DFT results

Sr<sub>4</sub>Se<sub>3</sub>S (space group P4/mmm, No. 123), nitrogen-for-sulfur substitution by HSE06 hybrid DFT → (1-/0) level relative to the valence band maximum 1.60 eV, (1-/0) level's depth below the conduction band minimum 1.50 eV
Cs<sub>3</sub>ZnH<sub>5</sub> (space group I4/mcm, No. 140), barium-for-cesium substitution, Wyckoff position 8h (0.18, 0.68, 0) by r2SCAN with HSE06 band edges (remark: further charges may be stable) → (0/1+) level relative to the valence band maximum 2.91 eV, (0/1+) level's depth below the conduction band minimum 0.80 eV
monoclinic zirconium oxide (space group P2<sub>1</sub>/c, No. 14), chlorine-for-oxygen substitution paired with a germanium-for-zirconium substitution by PBE0 → (1-/1+) level relative to the valence band maximum 4.21 eV
Sr<sub>3</sub>Ga<sub>2</sub>O<sub>6</sub> (space group I4/mmm, No. 139), strontium interstitial by r2SCAN with HSE06 band edges (remark: further charges may be stable) → (1+/2+) level relative to the valence band maximum 2.76 eV, (1+/2+) level's depth below the conduction band minimum 0.09 eV, (0/1+) level relative to the valence band maximum 2.83 eV, (0/1+) level's depth below the conduction band minimum 0.02 eV
RbSmO2 (space group R-3m), interstitial H by DD-RSH-CAM (remark: 4f levels left out) → (1-/1+) level relative to the valence band maximum 4.77 eV, (1-/1+) level's depth below the conduction band minimum 1.75 eV
Mg<sub>2</sub>GeSiN<sub>4</sub> (space group Pmn2<sub>1</sub>, No. 31), germanium-on-magnesium antisite defect by HSE06 hybrid DFT (remark: further charges may be stable) → (0/2+) level relative to the valence band maximum 3.03 eV, (0/2+) level's depth below the conduction band minimum 0.94 eV
silicon (Si), substitutional boron atom by DD-RSH-CAM → (1-/0) level relative to the valence band maximum 0.05 eV, (1-/0) level's depth below the conduction band minimum 1.03 eV [measured: Si (Fd-3m): defect level above the valence band = 0.045 eV (for B, shallow acceptor), defect level above the valence band = 0.045 eV (for B, acceptor, -/0)]
BiInTeS<sub>2</sub> (space group P2<sub>1</sub>/m, No. 11), tellurium-site vacancy by HSE06 hybrid DFT (remark: further charges may be stable) → (0/2+) level relative to the valence band maximum 1.02 eV, (0/2+) level's depth below the conduction band minimum 0.59 eV
HZO (HfZrO<sub>4</sub>) (space group P-1, No. 2), oxygen interstitial by HSE06 hybrid DFT → (1+/2+) level relative to the valence band maximum 0.94 eV, (1+/2+) level's depth below the conduction band minimum 4.49 eV, (0/1+) level relative to the valence band maximum 0.94 eV, (0/1+) level's depth below the conduction band minimum 4.49 eV, (2-/0) level relative to the valence band maximum 2.51 eV, (2-/0) level's depth below the conduction band minimum 2.92 eV
cubic Y2O3 (space group Ia-3), Na on Y's site, site 8a at 0 0 0 by DD-RSH-CAM → (2-/1-) level relative to the valence band maximum 2.49 eV, (2-/1-) level's depth below the conduction band minimum 4.57 eV
MgCdTe<sub>2</sub> (space group Cm, No. 8), lithium-for-magnesium substitution, on the 2a site, fractional coordinates 0.25, 0, 0.75 by r2SCAN+rVV10 with HSE06 band edges → (1-/0) level relative to the valence band maximum 0.10 eV, (1-/0) level's depth below the conduction band minimum 2.29 eV
KBaYSi<sub>2</sub>O<sub>7</sub> (space group P2<sub>1</sub>/c, No. 14), oxygen-site vacancy, crystallographic site 4e, x/a = 0.18, y/b = 0.7, z/c = 0.76 by r2SCAN with HSE06 band edges (remark: further charges may be stable) → (0/2+) level relative to the valence band maximum 2.78 eV, (0/2+) level's depth below the conduction band minimum 3.71 eV
Ag<sub>2</sub>HgSiS<sub>4</sub> (space group I-42m, No. 121), silver-site vacancy by HSE06 hybrid DFT → (0/1+) level relative to the valence band maximum 0.08 eV, (0/1+) level's depth below the conduction band minimum 1.45 eV, (1-/0) level relative to the valence band maximum 0.09 eV, (1-/0) level's depth below the conduction band minimum 1.44 eV
Zn<sub>2</sub>Sn<sub>2</sub>AsP<sub>3</sub> (space group C2, No. 5), antimony-for-tin substitution by DD-RSH-CAM → (0/1+) level relative to the valence band maximum 1.38 eV, (0/1+) level's depth below the conduction band minimum 0.08 eV
PtOF<sub>2</sub> (space group Pca2<sub>1</sub>, No. 29), oxygen-site vacancy by DD-RSH-CAM (remark: further charges may be stable) → (0/1+) level relative to the valence band maximum 0.48 eV, (0/1+) level's depth below the conduction band minimum 3.14 eV, (1-/0) level relative to the valence band maximum 1.86 eV, (1-/0) level's depth below the conduction band minimum 1.76 eV, (2-/1-) level relative to the valence band maximum 3.39 eV, (2-/1-) level's depth below the conduction band minimum 0.22 eV
Ga<sub>5</sub>As<sub>3</sub>S<sub>3</sub> (space group Pmm2, No. 25), sulfur-on-gallium antisite defect, Wyckoff position 2h (0.5, 0.17, 0.5) by HSE06 hybrid DFT (remark: further charges may be stable) → (0/1+) level relative to the valence band maximum 0.59 eV, (0/1+) level's depth below the conduction band minimum 1.12 eV, (1-/0) level relative to the valence band maximum 0.64 eV, (1-/0) level's depth below the conduction band minimum 1.07 eV, (3-/1-) level relative to the valence band maximum 1.65 eV, (3-/1-) level's depth below the conduction band minimum 0.06 eV
DyPS₄ (space group #142), chlorine dopant on a sulfur site, 32g (0.09, 0.11, 0.0) by r2SCAN with HSE06 band edges (remark: further charges may be stable; 4f levels left out) → (1-/1+) level relative to the valence band maximum 1.82 eV, (1-/1+) level's depth below the conduction band minimum 1.39 eV
α-quartz SiO2 (space group P3221), Al on Si's site next to Ga on Si's site by PBE0 (remark: the host may rearrange around Al_Si–Ga_Si(+1)) → (0/1+) level relative to the valence band maximum 0.74 eV
strontium metavanadate (SrV<sub>2</sub>O<sub>6</sub>) (space group C2/m, No. 12), oxygen-site vacancy, Wyck. 4i, x/a = 0.02, y/b = 0, z/c = 0.68 by DD-RSH-CAM (remark: further charges may be stable; The perfect crystal gains by a distortion that a defect or a carrier set off in another calculation, so it is probably unstable at 0 K, and these numbers are for the undistorted form) → (1+/2+) level relative to the valence band maximum 1.90 eV, (1+/2+) level's depth below the conduction band minimum 3.40 eV, (0/1+) level relative to the valence band maximum 5.18 eV, (0/1+) level's depth below the conduction band minimum 0.13 eV
CuMg<sub>2</sub>GaSe<sub>4</sub> (space group I-42m, No. 121), zinc-for-gallium substitution by HSE06 hybrid DFT (remark: further charges may be stable) → (1-/0) level relative to the valence band maximum 0.40 eV, (1-/0) level's depth below the conduction band minimum 1.81 eV
La<sub>3</sub>CuGeS<sub>7</sub> (space group P6<sub>3</sub>, No. 173), nitrogen-for-sulfur substitution, crystallographic site 6c, frac. coords. [0.11, 0.59, 0.73] by HSE06 hybrid DFT (remark: further charges may be stable) → (1-/0) level relative to the valence band maximum 0.47 eV, (1-/0) level's depth below the conduction band minimum 2.24 eV
4H-silicon carbide, chromium-for-carbon substitution, on the 2a site, fractional coordinates 0, 0, 0.19 by r2SCAN with HSE06 band edges (remark: further charges may be stable) → (1-/0) level relative to the valence band maximum 2.90 eV, (1-/0) level's depth below the conduction band minimum 0.24 eV [measured: SiC (4H, P63mc): defect level below the conduction band = 0.74 eV (for Cr, acceptor), defect level below the conduction band = 0.74 eV (for Cr, acceptor, Cr3 centre, DLTS and radiotracer)]
Be<sub>5</sub>Te<sub>3</sub>Se<sub>2</sub> (space group I-4m2, No. 119), nitrogen-for-tellurium substitution, crystallographic site 2c, frac. coords. [0, 0.5, 0.25] by HSE06 hybrid DFT → (1-/0) level relative to the valence band maximum 0.11 eV, (1-/0) level's depth below the conduction band minimum 2.55 eV
samarium iodate (Sm(IO<sub>3</sub>)<sub>3</sub>) (space group P2<sub>1</sub>/c, No. 14), sulfur-for-oxygen substitution, crystallographic site 4e, x/a = 0.36, y/b = 0.66, z/c = 0.05 by DD-RSH-CAM (remark: 4f levels left out) → (0/1+) level relative to the valence band maximum 3.15 eV, (0/1+) level's depth below the conduction band minimum 3.31 eV